{"compound": "IrCsHF6", "space_group": "P1", "method": "r2SCAN", "average volume of cesium atoms by Bader partitioning [Å³]": 35.3, "average volume of iridium atoms by Bader partitioning [Å³]": 12.6, "average volume of hydrogen atoms by Bader partitioning [Å³]": 0.9, "average volume of fluorine atoms by Bader partitioning [Å³]": 15.9}
{"compound": "EuRaCl4", "space_group": "P4/mmm", "method": "r²SCAN+rVV10", "computed direct band gap [eV]": 1.24, "computed band gap including spin-orbit coupling [eV]": 0.94}
{"compound": "Cu6CeO8Br", "space_group": "Fm-3m", "method": "r2SCAN", "450 nm reflectance [%]": 25, "550 nm reflectance [%]": 25, "633 nm reflectance [%]": 27, "650 nm reflectance [%]": 26}
{"compound": "WSn3O6", "space_group": "C2/c", "method": "r²SCAN+rVV10", "average net Bader charge per Sn atom [e]": 1.43, "average net Bader charge per W atom [e]": 3.07, "average net Bader charge per O atom [e]": -1.23}
{"compound": "WMgO4", "space_group": "C2/c", "method": "r2SCAN", "energy offset between the first and second valence bands [eV]": 0.03}
{"compound": "Pt2CuGa", "space_group": "Cmmm", "method": "r2SCAN", "remark": "metallic, and in good metals electrons carry most of the heat", "Pugh's ductility index (B/G)": 3.09, "longitudinal acoustic velocity [km/s]": 4.42, "transverse sound velocity [km/s]": 2.10, "mean acoustic wave velocity [km/s]": 2.36, "TD [K]": 292, "minimum lattice thermal conductivity κ_min [W/(m·K)]": 0.83}
{"compound": "Bi2Pd2La", "space_group": "P21/m", "method": "r²SCAN+rVV10", "Re(ε) at 633 nm": 1.6, "optical dielectric constant (imaginary part, 633 nm)": 16}
{"compound": "Sn2Ag3GeTe6", "space_group": "C2/m", "method": "r²SCAN+rVV10", "shear modulus G [GPa]": 28.0, "elastic modulus (E) [GPa]": 72.9, "Poisson's coefficient ν": 0.30, "volumetric mass density [g cm⁻³]": 7.32, "B [GPa]": 61.0, "universal anisotropy index A^U": 0.61}
{"compound": "Sr2Bi2O2Te3", "space_group": "C2/m", "method": "r²SCAN+rVV10", "44 component of the elastic stiffness tensor in Voigt notation [GPa]": 18.9, "55 component of the elastic stiffness tensor in Voigt notation [GPa]": 28.0, "66 component of the elastic stiffness tensor in Voigt notation [GPa]": 12.1, "15 component of the elastic stiffness tensor in Voigt notation [GPa]": 2.1, "25 component of the elastic stiffness tensor in Voigt notation [GPa]": 3.6, "35 component of the elastic stiffness tensor in Voigt notation [GPa]": 4.9}
{"compound": "Nb2SiTe4", "space_group": "P2/m", "method": "r²SCAN+rVV10", "average volume of niobium atoms by Bader partitioning [Å³]": 14.7, "average volume of silicon atoms by Bader partitioning [Å³]": 15.6, "average volume of tellurium atoms by Bader partitioning [Å³]": 34.0}
{"compound": "TlLiFr2Br6", "space_group": "Fm-3m", "method": "r²SCAN+rVV10", "density of states effective mass for electrons [m₀]": 0.29, "effective conduction band density of states (300 K) [cm⁻³]": 4e+18, "spacing of the two lowest CBs [eV]": 4.49, "effective hole mass [m₀]": 1.8, "valence-band density-of-states effective mass [m₀]": 6.9, "300 K effective density of valence-band states NV [cm⁻³]": 4.5e+20}
{"compound": "C20H20MnN6O10", "space_group": "P-1", "method": "r²SCAN+rVV10", "electric field gradient Vzz at Mn [×10²¹ V/m²]": -5.93, "EFG asymmetry parameter η at the Mn site": 0.28, "magnitude of e²qQ/h at the Mn site [MHz]": 47.3, "frequency of the uppermost Mn NQR line [MHz]": 14.0}
{"compound": "Ba2Pd6AuP", "space_group": "C2/m", "method": "r2SCAN", "σ_abs/V for a small spherical nanoparticle in water at λ = 400–700 nm [μm²/μm³]": 17, "σ_abs/V for a small spherical nanoparticle in water at λ = 700–1350 nm [μm²/μm³]": 5.0}
{"compound": "AuCuZr6", "space_group": "Pm-3", "method": "r2SCAN", "imaginary part of the interband dielectric function at 0.5 eV": 72, "imaginary part of the interband dielectric function at 0.75 eV": 46, "imaginary part of the interband dielectric function at 1 eV": 49, "imaginary part of the interband dielectric function at 1.25 eV": 41, "imaginary part of the interband dielectric function at 1.5 eV": 46, "imaginary part of the interband dielectric function at 2 eV": 24}
{"compound": "PtPd3La3", "space_group": "Imm2", "method": "r2SCAN", "imaginary part of the interband dielectric function at 3 eV": 14, "imaginary part of the interband dielectric function at 5 eV": 7.6}
{"compound": "Ir6MoTi", "space_group": "P4/mmm", "method": "r2SCAN", "average net Bader charge per Ti atom [e]": 1.65, "average net Bader charge per Mo atom [e]": 1.25, "average net Bader charge per Ir atom [e]": -0.48}
{"compound": "ordered Sr3In0.5Ga0.5", "space_group": "I4/mmm", "method": "r2SCAN", "net spin moment [Bohr magnetons per atom]": 0.07}
{"compound": "In2Mg3Sc3", "space_group": "Pm", "method": "r2SCAN", "volume [Å³/atom]": 22.2}
{"compound": "CaTe2O5", "space_group": "Pbcn", "method": "r2SCAN", "Pugh's ductility index (B/G)": 2.11, "longitudinal acoustic velocity [km/s]": 4.04, "transverse sound velocity [km/s]": 2.18, "mean acoustic wave velocity [km/s]": 2.43, "TD [K]": 279, "minimum lattice thermal conductivity κ_min [W/(m·K)]": 0.69}
{"compound": "Ir3Mo2V", "space_group": "Pmmm", "method": "r2SCAN", "incompressibility [GPa]": 321}
{"compound": "PbCm2Br2", "space_group": "P-3m1", "method": "r²SCAN+rVV10 shifted to the HSE06 gap", "long-wavelength limit of the optical refractive index n∞": 3.71, "electronic part of the relative permittivity (εel)": 13.8, "refractive index at 589 nm": 2.39, "birefringence in the long-wavelength limit": 1.110, "birefringence value (Δn) at λ = 589 nm": 1.350, "direct absorption edge (α = 1 μm⁻¹) [eV]": 0.70}
{"compound": "Cd3K2Te4", "space_group": "Pnma", "method": "r²SCAN+rVV10", "volume [Å³/atom]": 34.6}
{"compound": "Mo4VTi", "space_group": "P4/mmm", "method": "r2SCAN", "σ_abs/V for a small spherical nanoparticle in water at λ = 400–700 nm [μm²/μm³]": 10, "σ_abs/V for a small spherical nanoparticle in water at λ = 700–1350 nm [μm²/μm³]": 3.5}
{"compound": "wadeite-type TiRb2Si3O9", "method": "r2SCAN", "energy offset between the first and second valence bands [eV]": 0.00}
{"compound": "Ga4Au3Sr2Ge", "space_group": "P-4m2", "method": "r2SCAN", "Ge 4s orbital occupancy per atom": 1.5, "occupied Ge 4s band center relative to the Fermi level [eV]": -8.25, "Ge 4p orbital occupancy per atom": 2.9, "occupied Ge 4p band center relative to the Fermi level [eV]": -3.47}
{"compound": "In3Ir2MgCa2", "space_group": "Cm", "method": "r2SCAN", "energy width ΔE of the hyperbolic window [eV]": 0.00, "average interband contribution to Im(ε) in the 800–2500 nm range": 34}
{"compound": "C11H10N2O5S", "space_group": "P-1", "method": "r²SCAN+rVV10", "volume [Å³/atom]": 9.8}
{"compound": "LaCuGa2Al4", "space_group": "P4/mmm", "method": "r2SCAN", "450 nm reflectance [%]": 56, "550 nm reflectance [%]": 53, "633 nm reflectance [%]": 55, "650 nm reflectance [%]": 56}
{"compound": "CuLaSrTeSe2", "space_group": "Cmcm", "method": "r²SCAN+rVV10", "La 5d orbital occupancy per atom": 1.9, "La 4f orbital occupancy per atom": 0.2, "barycentre of the filled part of the La 4f band referenced to the valence band edge Ev [eV]": -1.41, "Cu 3d orbital occupancy per atom": 9.8, "barycentre of the filled part of the Cu 3d band referenced to the valence band edge Ev [eV]": -1.89, "Te 5s orbital occupancy per atom": 1.7}
{"compound": "Sn4IrRhLa2", "space_group": "Amm2", "method": "r2SCAN", "Drude plasma frequency [eV]": 4.28, "root mean square (RMS) electron velocity on the Fermi surface [×10⁵ m/s]": 6.39, "figure of merit ρ0λ [×10⁻¹⁶ Ω m²]": 17.6, "minimum unscreened plasma frequency [eV]": 2.35, "max. plasma freq. [eV]": 5.25, "product of bulk resistivity and mean free path (ρ0λ) along the optimal axis [×10⁻¹⁶ Ω m²]": 11.6}
{"compound": "TaSr2Li3N4", "space_group": "Pnnm", "method": "r2SCAN", "11 component of the elastic stiffness tensor in Voigt notation [GPa]": 182, "12 component of the elastic stiffness tensor in Voigt notation [GPa]": 52.3, "13 component of the elastic stiffness tensor in Voigt notation [GPa]": 68.1, "22 component of the elastic stiffness tensor in Voigt notation [GPa]": 172, "23 component of the elastic stiffness tensor in Voigt notation [GPa]": 46.1, "33 component of the elastic stiffness tensor in Voigt notation [GPa]": 153}
{"compound": "LuSb2O4Cl", "space_group": "P4/mmm", "method": "r2SCAN", "11 component of the elastic stiffness tensor in Voigt notation [GPa]": 201, "12 component of the elastic stiffness tensor in Voigt notation [GPa]": 115, "13 component of the elastic stiffness tensor in Voigt notation [GPa]": 35.2, "33 component of the elastic stiffness tensor in Voigt notation [GPa]": 99.8, "44 component of the elastic stiffness tensor in Voigt notation [GPa]": 29.7, "66 component of the elastic stiffness tensor in Voigt notation [GPa]": 115}